Computed values

Task: estimate the PET-MAD-S 1.6 (machine-learned potential) result for Ba2Au3Al4As in P-4m2.
Answer: Voigt–Reuss–Hill shear modulus 31.79 GPa, Young's modulus (Voigt–Reuss–Hill average) 82.62 GPa, C11 111.5 GPa, C12 38.36 GPa, C13 53.24 GPa and C33 105.3 GPa

Task: estimate the PET-OMat-S (machine-learned potential) result for Cr2 O5 Sr2 in Pmmm, no. 47.
Answer: Voigt–Reuss–Hill shear modulus 68.43 GPa, Young's modulus (Voigt–Reuss–Hill average) 172.3 GPa, Poisson's ratio (Voigt–Reuss–Hill average) 0.259, v$_{L}$ (polycrystal) 6.531 km s⁻¹, polycrystalline transverse sound velocity 3.725 km s⁻¹ and θ$_{D}$ from the mean sound velocity 518.4 K